GGA-PBE predicts that a 2D sheet of ordered PtTe$_{1.25}$S$_{0.75}$ (remark: doubtful: the cell and its end members may not have kept one structure) has a ΔE$_{mix}$ vs. isostructural 2D PtTe$_{2}$ and 2D PtS$_{2}$ of 41.57 meV per atom.
GGA-PBEsol gives a 2D sheet of PtTeS (remark: doubtful: it includes the strain energy of another functional's geometry) a ΔE$_{mix}$ vs. isostructural 2D PtTe$_{2}$ and 2D PtS$_{2}$ of 38.14 meV per atom.